Calculated properties

Calculations on a gain peak (mostly the O-H stretch of hydrogen-bonded OH bonded to three In) in the infrared difference spectrum (after less before, reacting groups only, field normal to the surface, 20 cm-1 line width) of the step O-H* + HfCl4 → O-HfCl3* + HCl on hydroxylated bixbyite In2O3(111) surface with 3.4 bridging OH/nm² (computational cell 1.8 nm² in area) with r2SCAN+rVV10 (remark: such values missed their lab check in r2SCAN+rVV10; the product may have lower forms) yield a harmonic frequency of 3561 1/cm.